Simulation summary

When NiSi2(597) (CaF2 type, unreconstructed, vicinal of (111), intact Si-Ni-Si terrace layer, 3rd lowest-energy edge (PBEsol, midpoint μ), min. CN = 4 at Ni, ΔN_Si = −1 per period vs. bulk + terraces) is calculated with r2SCAN+rVV10 on rescaled PBEsol geometries (remark: not checked against measurements), the work function φ is 4.67 eV.
We ran PBEsol ΔSCF on r2SCAN+rVV10 geometries on a surface W atom (bonded to 10 W, and to S of the adsorbate; 0.1 Å above the adsorbate-free surface's top heavy atom; one of 2 alike) beside intact adsorbed H2S on adsorbate-free W(110) (0.88 nm⁻² coverage) (remark: its lab check passed, but had no case like this; at best metastable, as a reacted form is lower) and found that its W 4f7/2 BE (vs. EF, one-point calibration to experiment) is 31.21 eV and its tungsten 4f7/2 core-electron binding energy shift (ΔCEBE) from the same level in the substrate is -0.18 eV.
We ran RPBE//r2SCAN+rVV10 on the reaction Sr* + F* + CH3COOH(g) → Sr(CH3COO)* + HF(g) at a top Sr atom (originally bonded to 7 F) on SrF2 (111) surface (surface unit cell of 1.29 nm²) (remark: not checked against measurements) and found that its ligand uptake energy (negative = exothermic) is 0.50 eV.
When a substitutional Sb impurity at the Zr site (Sb_Zr) in cubic ZrC (Fm-3m) (Δμi ≤ 0 and vacancy E_f ≥ 0 as the only bounds on the rich limits, no limits from other compounds) is calculated with r2SCAN (remark: not checked against measurements), the solution energy of Sb under Zr-rich conditions, relative to bulk Sb is 5.63 eV and the solution energy of Sb under C-rich conditions, relative to bulk Sb is 4.48 eV.
When chd adsorbed on Rh(111) precovered with 1.3 hfac per nm² (1.57 nm² cell, chd: 1,3-cyclohexadiene, hfac: hexafluoroacetylacetonate) is calculated with RPBE//rev-vdW-DF2 (remark: the same calculation in rev-vdW-DF2 missed its lab check on clean surfaces), the E_ads (negative if bound) is -0.74 eV.
When the reaction O-Fe(C5H5)* + O3 → O-Fe(C5H5O3)* (oxidant's insertion; following O-H* + FeCp2 → O-Fe(C5H5)* + CpH; the grafted Fe is bonded to one O and one OH of the surface) on silanol-terminated SiO2(101) in the α-cristobalite structure, αOH = 4.9 OH/nm² (single silanols only) (surface cell area 1.63 nm²) is calculated with r2SCAN+rVV10 (remark: not checked against measurements), the adsorption energy before reaction (negative if bound) is -0.77 eV, the ΔE_rxn from the separated reactants to the product is -1.38 eV and the product energy referenced to the separated reactants, at the energetically preferred site found is -1.54 eV.
We ran r2SCAN on Te on Sb's site at the Sb core of the 90° Shockley partial in cubic GaSb (F-43m) (Burgers vector 1/6⟨112⟩, line along ⟨110⟩, glide plane (111), core structure: glide set, with the double-period reconstruction, one defect per 17.3 Å of line) (remark: this method missed its lab check in Si; includes the potential of a charged line, which depends on the cell) and found that its Eb to the dislocation (Eb > 0 attractive), EF − E_VBM = 0.07 eV is 0.35 eV and its Eb to the dislocation (Eb > 0 attractive), EF − E_VBM = 0.35 eV is 1.14 eV.
When an In atom (with a share of the trapped electrons; neighbours O at 2.10, 2.16, 2.17, 2.23 and 2.36 Å; nearest metal In at 3.21 Å; 2.29 Å from the defect) at an O vacancy (charge 0; the missing O was bonded to 4 In; nearest metals In at 1.7 Å, In at 2.3 Å, In at 2.6 Å, In at 2.7 Å and Ga at 2.9 Å) in amorphous In-Ga oxide (In:Ga = 3:1) is calculated with HSE06 ΔSCF on r2SCAN geometries (remark: not checked against measurements; a learned potential made the glass; it may ionize in a larger cell), the In 3d XPS binding energy shift vs. the mean over In atoms in the defect-free film is -0.33 eV.